First-principles data

r2SCAN predicts that a neutral germanium vacancy defect in Cu₂GeSTe₂ (space group Cm, monoclinic) (calculated in a cell of 30 atoms) has an average outward displacement of the defect's nearest neighbors of -0.002 Å and a greatest distance moved by any host atom of 0.241 Å.